First-principles data

We ran ωB97M(2) with measured sublimation enthalpies on the reaction Ir(hfac)(CO)2(g) + 1/2 BH3(g) → Ir(s) + 1/2 BH2OC(CF3)(CHC(CF3)(O))(g) + 1/2 Hhfac(g) + 2 CO(g) (Hhfac: hexafluoroacetylacetone (enol), hfac: hexafluoroacetylacetonate) (remark: the same calculation in ωB97M-V missed its lab check) and found that its enthalpy change of the reaction at 298 K is 0.48 eV.